According to r2SCAN, Co12N3Zn4 in Im-3m, No. 229 has a calculated electronic band gap of 0.0 eV. According to a learned potential, harmonic, on a structure that the potential relaxed and DFT didn't, GdO48SbSn22 in Cmm2, No. 35 has a lowest zone-center optical phonon frequency (MLIP, imaginary shown as negative) of 45 cm⁻¹, a MLIP highest zone-center phonon frequency without the non-analytical correction of 808 cm⁻¹, a lowest phonon frequency at cell-doubling wavevectors from a machine-learning potential (negative if imaginary) of 39 cm⁻¹, a MLIP minimum phonon frequency ω_min (negative if imaginary, otherwise 0) of 0 cm⁻¹, a phonon ω_max (MLIP) of 811 cm⁻¹ and an average vibrational frequency calculated with a machine-learned force field of 395 cm⁻¹. According to r²SCAN+rVV10, Bi2Ge2S5 in P-3m1, No. 164 has an energy cost of exfoliation per unit area (ΔE_exf) of 17.9 meV Å⁻². At the r2SCAN level, Li3FeN2 in Ibam shows a shear modulus of elasticity of 75 GPa and a Young's modulus E of 178 GPa. According to r2SCAN, Al4BeP4Se in Pmn21, No. 31 has a calculated density of 2.66 g/cc, an energy above the lowest-energy combination of other phases of 17 meV atom⁻¹ and a cohesive energy E_c of 4.19 eV per atom. At the PBEsol level, ZrV17B36 in P6/mmm shows a mean atomic volume of 8 Å³/atom. According to r2SCAN, Ga2IrLi4O16RhTi4 in P21, No. 4 has an enthalpy of formation of -2.5 eV per atom. At the r²SCAN+rVV10 level, a RuSTe(100) slab in P21/c, No. 14 shows a surface formation energy of 1.0 J m⁻². According to RPA on RPBE's orbitals, for r²SCAN+rVV10's lowest face, CSeTh2 in R-3m, No. 166 has a RPA surface energy of 1.32 J m⁻². According to r2SCAN, V_Be^0 in BeMgTe2 in I-42d, No. 122 has a vacancy-induced Δμ_tot of 2 μ_B. At the HSE06 level, F4K2MoO3 in Cmc21, No. 36 shows a calculated electronic band gap of 4.3 eV. According to r2SCAN, NaNb12C9S6 in P-31m has a mean atomic volume of 15 Å³/atom. According to r2SCAN, GeO4Ra2 in C2/m, No. 12 has a calculated electronic band gap of 4.0 eV. According to r²SCAN+rVV10, V_Al^0 in Al5LiTe4 in I-4, No. 82 has a vacancy-induced Δμ_tot of 0.00 μ_B. At the r²SCAN+rVV10 level, Ga2S3 in P-3m1 shows a calculated density of 3.86 g/cc, an energy above the lowest-energy combination of other phases of 68 meV atom⁻¹ and a cohesive energy E_c of 3.81 eV per atom. Measurements on Ga2S3 (Cc) find a density of 3.7 g/cm³ and a cohesive energy of 3.92 eV per atom (heats of formation). At the TASK level, LiN2P in I-42d, No. 122 shows a calculated min. direct gap minus E_g (TASK mGGA) of 0.89 eV. According to r2SCAN, CaIr in P63/mmc (face: (1 0 0)) has a (100) surface energy (lowest-energy termination) of 0.55 J m⁻² and a work function of the most stable (100) termination of 3.01 eV. At the r2SCAN level, a BrI4KSn2(102) slab in I4/mcm, No. 140 shows a surface formation energy of 0.1 J m⁻². At the r²SCAN+rVV10, harmonic level, GaIn3Nb4Pt4 in P-43m, No. 215 shows a min ω_opt(Γ) (r2SCAN, < 0 if imaginary) of 91 cm⁻¹, a highest zone-centre mode frequency from r²SCAN, neglecting LO–TO splitting of 237 cm⁻¹, a lowest cell-doubling phonon frequency (r2SCAN, negative if imaginary) of 63 cm⁻¹, a softest unstable phonon frequency calculated with the r2SCAN functional (negative, or 0 if there is none) of 0 cm⁻¹, an ω_max (r2SCAN) of 239 cm⁻¹ and an average phonon frequency (r2SCAN) of 161 cm⁻¹. According to r2SCAN, a Sc5Si3(0001) slab in P63/mcm, No. 193 (remark: on (0001), C next to Sc, H to Sc and Si) has an energy barrier for CH4 dissociation from the molecularly adsorbed state (r²SCAN) of 0.97 eV, a CH4 dissociation barrier starting from the gas-phase molecule at the r2SCAN level of 0.61 eV and an energy of the CH4 dissociation transition state with the r2SCAN functional of 0.61 eV. According to r²SCAN+rVV10, BeN4O4W in Cm, No. 8 has an enthalpy of formation of -1.5 eV per atom. At the r2SCAN level, Li2O16Sc2TeW3 in P2, No. 3 shows an enthalpy of formation of -2.5 eV per atom. According to r2SCAN, Co3Nb2Rh3 in Im-3m, No. 229 has a mean atomic volume of 13 Å³/atom. At the band alignment in G0W0 (on r²SCAN's bands) level, a PZT 75/25(100) slab in I4mm, No. 107 shows a G₀W₀ ionisation potential (IP) of 6.30 eV and a G0W0 electron affinity of the most stable surface of 2.51 eV.